First-principles data

DD-PBE0 on HSE06 geometries gives Cu on Ga's site in wurtzite GaN (P63mc) (charge -1, spin 1/2, about Cs symmetry, nucleus: N with 3 Ga at 1.90 to 1.92 Å and 1 Cu at 2.04 Å, 2.04 Å from the atom with the most spin, mean of 2 alike) an isotropic hyperfine parameter A_iso of ¹⁴N of 3.94 MHz, a ¹⁴N anisotropic hyperfine constant b (A∥ = a + 2b) of 2.28 MHz, an e²Qq/h (¹⁴N) of -1.10 MHz and an integrated spin magnetization in the atom's Voronoi volume of 0.039 electrons.
r²SCAN on HSE06 geometries predicts that a Mg dopant on an Al site (Mg_Al) in AlN (charge 0, spin 1/2, about C3v symmetry, nucleus: N with 3 Al at 1.91 Å and 1 Mg at 2.25 Å, with the most spin) (remark: in a test radical the isotropic part was over 25% off the all-electron value) has an isotropic hyperfine parameter A_iso of ¹⁴N of 30.7 MHz and a ¹⁴N anisotropic hyperfine constant b (A∥ = a + 2b) of 26.6 MHz.
r²SCAN on HSE06 geometries gives the complex formed by a B dopant on a Si site and a C dopant on a Si site (B_Si–C_Si) in beta-Si3N4 (charge 0, spin 1/2, about C1 symmetry, nucleus: N with 3 Si at 1.74 to 1.75 Å, 2.76 Å from the atom with the most spin) (remark: in a test radical the isotropic part was over 25% off the all-electron value) an isotropic hyperfine parameter A_iso of ¹⁴N of 8.31 MHz and a ¹⁴N anisotropic hyperfine constant b (A∥ = a + 2b) of 4.42 MHz.
r²SCAN on HSE06 geometries gives a Ge dopant on a Si site (Ge_Si) in sinoite (Si2N2O) (charge -1, spin 1/2, about C1 symmetry, nucleus: N with 2 Si at 1.66 to 1.67 Å and 1 Ge at 1.95 Å, 1.95 Å from the atom with the most spin) (remark: this charge is never the stable one; in a test radical the isotropic part was over 25% off the all-electron value) an isotropic hyperfine parameter A_iso of ¹⁴N of 79.0 MHz and a ¹⁴N anisotropic hyperfine constant b (A∥ = a + 2b) of 8.28 MHz.
r²SCAN on HSE06 geometries gives a vacancy of B next to interstitial H in h-BN (P63/mmc) (at the measured lattice, charge 0, spin 1, about C2v symmetry, nucleus: N with 3 B at 1.44 to 1.45 Å, 2.36 Å from the atom with the most spin, mean of 2 alike, the higher in isotropic coupling's size of 2 such) (remark: in a test radical the isotropic part was over 25% off the all-electron value) an isotropic hyperfine parameter A_iso of ¹⁴N of 7.51 MHz and a ¹⁴N anisotropic hyperfine constant b (A∥ = a + 2b) of 1.67 MHz.
r²SCAN on HSE06 geometries gives interstitial N in 4H-SiC (P63mc) (4H polytype, charge 0, spin 1/2, about Cs symmetry, nucleus: N with 1 C at 1.37 Å and 2 Si at 1.69 to 1.71 Å, part of the defect, 1.37 Å from the atom with the most spin) (remark: in a test radical the isotropic part was over 25% off the all-electron value) an isotropic hyperfine parameter A_iso of ¹⁴N of 2.47 MHz and a ¹⁴N anisotropic hyperfine constant b (A∥ = a + 2b) of 4.32 MHz.